According to DFT (PBEsol), Ge3Si3C4 (Imm2) (+0.75% shear strain between [010] and [100]) has a near-Fermi-level density of states (DOS, window half-width ≈ 0.2 eV) of 0.138 states/eV per atom, a strain energy Es of 0.150 meV atom⁻¹ and a shear component of the stress tensor of 0.509 GPa.
According to MS-PBEl, Au4Ga3Bi3 (P3m1) (+0.5% equibiaxial strain in (0001)) has a near-Fermi-level density of states (DOS, window half-width ≈ 0.2 eV) of 0.391 states/eV per atom.
At the optB86b-vdW level, MgPd4Zn3 (P4/mmm) shows a near-Fermi-level density of states (DOS, window half-width ≈ 0.2 eV) of 0.222 states/eV per atom.
At the HSE06+D3(BJ) level, 1T-TiTe2 (P-3m1) (-3% biaxial strain in the (11-20) plane, other dimensions held) shows a near-Fermi-level density of states (DOS, window half-width ≈ 0.2 eV) of 0.308 states/eV per atom, a Fermi-surface average of vF of 5.932 10⁵ m/s, a strain energy Es of 17.19 meV atom⁻¹ and an average in-plane stress (σxx + σyy)/2 (tensile > 0) of -4.252 GPa.